Computed values

Task: estimate the r2SCAN result for Mo substituting for Ir at the unstable stacking fault for 1/6[11-2] slip on (111) in cubic Ir (space group Fm-3m) (remark: not checked against measurements).
Answer: segregation energy (on the site nearest the fault plane, negative if bound) 0.044 eV, segregation energy (on the lowest site near the fault, negative if bound) -0.163 eV and change in the fault energy per 1% of sites (estimated for a dilute random solution) -5.0 mJ/m²

Task: estimate the a mean-field microkinetic model on r2SCAN+rVV10//rev-vdW-DF2 (worse than guessing on published processes) result for thermal ALD of Mo on Mo(110) from MoO2(acac)2, then (CH3)3CNH2 (doses: 10 Pa for 2 s then 100 Pa for 10 s, with 5 s purges, acac: acetylacetonate) (remark: this model missed its lab check; the model has no sink for the precursor's carbon, so any that stays limits growth; no growth of Mo, with solid C favoured; that may be false, as this functional puts deposition too far uphill; not yet steady).
Answer: net Mo growth per cycle (100 °C) 0.00 atoms/nm²

Q: What does r2SCAN+rVV10 give for the band of the symmetric Mo-F stretch of F bonded to Mo (mixed with the Al-O stretch of OH bonded to two Al; bend of OH bonded to two Al; one mode per cell) at the reacting site after the step O-H* + MoF6 → O-MoF5* + HF on hydroxylated α-Al2O3(0001), with 15.3 bridging OH per nm² (1.4 nm² cell) (remark: the product may have lower forms)?
A: The mean length of the stretching bonds is 1.865 Å, the Cartesian force constant between the bond's two atoms (along the bond) is 21.5 eV/Å² and the share of the named motion in the band is 27 %.

Task: estimate the r2SCAN-D4//ωB97X-D3(BJ) result for the reaction RuHCl<sub>2</sub>(g) + e⁻ → RuHCl(g) + Cl⁻(g) (remark: not checked against measurements; a ground state's spin is unsure).
Answer: thermochemical threshold energy at 0 K 0.53 eV

Q: What does r2SCAN give for an In atom (bonded to 6 O; 3.85 Å from the defect) at an O vacancy holding one H (charge -1; as H on metal; the missing O was bonded to 3 In; nearest metals In at 1.4 Å, In at 1.9 Å, In at 2.3 Å, In at 3.1 Å and In at 3.8 Å) in amorphous In2O3 (remark: not checked against measurements; a learned potential made the glass; metals trap two of the electrons, and in HSE06 such forms are almost never as stable as charge +1; without the cell's charged background, about 0.2 eV higher per unit of positive charge; with the core hole its sign may differ)?
A: The initial-state In 1s binding-energy shift (relative to its element's mean in the defect-free film) is -0.12 eV and the initial-state In 1s binding-energy shift (relative to the same atom without the defect) is 0.06 eV.

Task: estimate the r2SCAN+rVV10//rev-vdW-DF2 result for SiH<sub>4</sub> on Si-terminated tetragonal MoSi<sub>2</sub>(112) with 12.1 preadsorbed O atoms per nm² (1.24 nm² of surface per periodic cell) (remark: the same calculation in rev-vdW-DF2 missed its lab check on clean surfaces; the surface itself rearranges; the layer has a lower arrangement that the search missed; may include a further rebuilding of the surface).
Answer: adsorption energy (negative if bound) -0.43 eV

Task: estimate the RPBE at r2SCAN's lattice result for the H-vacancy pair (H<sub>i</sub>–V<sub>O</sub>) in monoclinic ordered Hf<sub>0.5</sub>Zr<sub>0.5</sub>O<sub>2</sub> (space group Pc) (polar orthorhombic phase, Hf and Zr in alternate (001) planes, charge -2, at a 3-fold site of O, C1 symmetry, local vibrational mode: the 2nd highest of 2).
Answer: harmonic wavenumber 1186 cm-1

Q: What does RPBE on rescaled r2SCAN geometries give for a free-standing 0.89 nm thick (100) film of Cu (space group Fm-3m) (5 atomic layers, 300 K, current along [011]) (remark: not checked against measurements)?
A: The ballistic conductance per width (Fermi level shifted by -0.2 eV) is 12.2 G₀/nm, the ballistic conductance per width (Fermi level shifted by -0.1 eV) is 12.1 G₀/nm, the ballistic conductance per width (Fermi level shifted by +0.1 eV) is 13.2 G₀/nm and the ballistic conductance per width (Fermi level shifted by +0.2 eV) is 13.6 G₀/nm.

Task: estimate the r2SCAN result for an O atom (bonded to 3 Ga; 2.69 Å from the defect) at an O vacancy holding one H (charge -1; as H on metal; the missing O was bonded to 1 In and 2 Ga; nearest metals Ga at 1.4 Å, In at 1.9 Å, Ga at 2.1 Å, In at 3.4 Å and Ga at 3.5 Å) in amorphous In-Ga-Zn-O (In:Ga:Zn = 1:4:1) (remark: such values missed their lab check; a learned potential made the glass; metals trap two of the electrons, and in HSE06 such forms are almost never as stable as charge +1).
Answer: quadrupole coupling C_Q of ¹⁷O 5.30 MHz and field-gradient asymmetry η 0.27

Task: estimate the HSE06 on r2SCAN geometries result for an O atom (bonded to 2 In and 1 Ga at 1.85 to 2.15 Å) in reduced-density amorphous InGaZnO<sub>4</sub> (ρ = 4.75 g cm⁻³) (melt-quench model no. 5, without defects) (remark: such values missed their lab check; a learned potential made the glass).
Answer: quadrupole coupling C_Q of ¹⁷O 4.88 MHz

Task: estimate the HSE06 result for interstitial H near the interface of amorphous Al2O3 on amorphous InGaZn4O7 (3.9 Å into the amorphous InGaZn4O7 from interface 2, bonded to 1 O at charge +1, bonded to 1 In + 1 Zn at charge -1) (remark: one site in one model; its depth differs with its charge).
Answer: net spin moment (charge state +1) 0.00 μB, length of the H atom's shortest bond, to O (charge state +1) 0.963 Å and intrinsic atomic orbital (IAO) charge of the H atom (charge state +1) 0.38 e

Task: estimate the rev-vdW-DF2 result for loss of one I atom from adsorbed Al(C<sub>2</sub>H<sub>5</sub>)<sub>3</sub>I to the surface, forming Al(C<sub>2</sub>H<sub>5</sub>)<sub>3</sub>* and I*, on Al-terminated CuAl<sub>2</sub>(001) (θ phase) (remark: this method missed its lab check; only an estimate, as no saddle converged).
Answer: activation barrier from the adsorbed reactant 0.46 eV

Task: estimate the HISS result for a regular In-O bond near the interface of amorphous HfO2 on amorphous InGaZn4O7 (0.7 Å into the amorphous InGaZn4O7 from interface 2, total charge 0, reaction: In-O + H2 → In-H + H-O) (remark: one path at one site in one model; not checked against measurements).
Answer: forward barrier 1.57 eV, reverse barrier 1.59 eV and reaction energy (final less initial state) -0.02 eV

Q: What does PBE0-D3(BJ) give for gaseous BEt?
A: The B-C distance (centre to ligand) is 1.533 Å, the intrinsic atomic orbital charge on the central B is 0.10 e and the Bader charge on the central B is 0.73 e.

Q: What does PBEsol give for antipolar orthorhombic ZrO<sub>2</sub> (space group Pbca) in which lanthanum and titanium substitute for 6.25% and 3.12% of the cations, respectively, and 1.56% of the oxygen sites are left empty to compensate (σ = 0, single SQS configuration, Zr<sub>29</sub>La<sub>2</sub>TiO<sub>63</sub>) (remark: not checked against measurements)?
A: The shortest edge of the pseudocubic cell is 5.045 Å, the middle edge of the pseudocubic cell is 5.108 Å and the longest edge of the pseudocubic cell is 5.262 Å.

Q: What does transition-state theory on r2SCAN+rVV10 give for the reaction Ru(EtCp)(dmpd) → C14H19Ru* + H* (by C-H scission; Ru(EtCp)(dmpd) = (2,4-dimethylpentadienyl)(ethylcyclopentadienyl)ruthenium) at a full inhibitor layer of (dimethylamino)trimethylsilane (bound by SiMe3(NMe2) → SiC5H14N* + ½ H2; 1.9 per nm²) on bare Ru(0001) (1.57 nm² cell, gas at 10 Pa) (remark: not checked against measurements; assumes that the H is carried off; the inhibitors move aside, over an unknown barrier; with estimated vibrations)?
A: The log10 of the net rate per site in s⁻¹, ignoring competing reactions (150 °C) is -3.8, the log10 of the net rate per site in s⁻¹, ignoring competing reactions (250 °C) is -3.3 and the log10 of the net rate per site in s⁻¹, ignoring competing reactions (350 °C) is -2.9.

Q: What does r2SCAN+rVV10 give for the reaction Cl* + H* → HCl(g) (recombinative desorption) at neighbouring atoms of two dimers in one row (Ge-Cl and Ge-H) on otherwise H-covered Si(001)-2×1, with its top two layers of Ge (cell cross-section 2.36 nm² parallel to the surface) (remark: not checked against measurements)?
A: The reaction energy (to the separated products) is 2.42 eV, the reaction energy (to the adsorbed products, before desorption) is 2.07 eV and the desorption energy of the gaseous product is 0.35 eV.

Q: What does r2SCAN give for the Frank partial of interstitial type in BN (space group F-43m) (Burgers vector 1/3⟨111⟩, line along ⟨110⟩, fault plane (111), lowest core structure found, dipole array with cores 12 Å apart) (remark: the same calculation in HSE06 missed its lab check; the cell has little or no gap, so it may not be converged; an electronic state is unsure; bands overlap or are partly filled)?
A: The highest filled level above the bulk valence band (over both cores, with a bulk gap of 5.0 eV) is 2.30 eV and the lowest empty level above the bulk valence band (over both cores, with a bulk gap of 5.0 eV) is 2.44 eV.

Task: estimate the B3LYP-D4/C-PCM result for the second intermediate in the aqueous cleavage of the Si-N bond of Si(NHSiH3)2F-NHSiH3 (a cluster model of silicon nitride) by water (helped by H2PO4⁻) (3 further explicit waters, etchant at 1 mol/L, associative path; at this point: adduct).
Answer: Si-N distance (bond to the leaving group) 1.780 Å, Si-O distance (new bond) 1.813 Å and angle between the new bond and the bond to the leaving group 92 degrees

Task: estimate the optB88-vdW//PBE0-D3(BJ) result for the gas-phase reaction Pt(CH2CHCH2)2 → PtH(CH2CHCH2) + CH2CCH2 (remark: the same calculation in ωB97M-V missed its lab check on main-group barriers; the saddle lies below the separated products; a bond opens before this saddle, over an unknown barrier).
Answer: activation enthalpy at 298 K (one step) 122.7 kJ/mol

Q: What does HSE06 give for migration of the Mg interstitial in cubic Y<sub>2</sub>O<sub>3</sub> (path: the lowest for long-range travel, charge +2) (remark: a rival form or path lies close; not checked against measurements)?
A: The lowest principal value of the saddle's elastic dipole less the ground state's orientation average (positive if it expands the crystal) is -7.8 eV, the middle principal value of the saddle's elastic dipole less the ground state's orientation average (positive if it expands the crystal) is 2.3 eV and the highest principal value of the saddle's elastic dipole less the ground state's orientation average (positive if it expands the crystal) is 4.5 eV.

Task: estimate the r2SCAN+rVV10 result for wurtzite GaN containing 8.33 at.% lanthanum relative to total cations ((0001) film, 0% biaxial strain, one Ga<sub>44</sub>La<sub>4</sub>N<sub>48</sub> SQS).
Answer: density 6.197 g/cm³, effective polar phonon frequency (perpendicular to c) 502 cm-1 and effective polar phonon frequency (along c) 475 cm-1

Q: What does r2SCAN give for wurtzite AlN with Sb on 25% of the cation sites (stress-free, one quasi-random Al36Sb12N48 cell)?
A: The static permittivity perpendicular to c (at fixed strain) is 19.16 and the static permittivity along c (at fixed strain) is 18.17.

Q: What does detailed balance with unit sticking on r2SCAN+rVV10//rev-vdW-DF2 give for SiH<sub>3</sub>F on the Si-terminated (110) surface of Mo<sub>5</sub>Si<sub>3</sub> (remark: the same calculation in rev-vdW-DF2 missed its lab check on binding energies)?
A: The log10 of the desorption rate constant in s⁻¹ (200 °C) is 1.8, the log10 of the desorption rate constant in s⁻¹ (300 °C) is 4.3 and the log10 of the desorption rate constant in s⁻¹ (400 °C) is 6.1.